Simulation summary

6-fold supercell of the Σ11(113) copper boundary with S solute occupying the compressed lattice site; PET-MAD (a learned potential); segregation energy normalized by the number of defects -0.0868 eV; excess volume ΔV/A 0.368 angstrom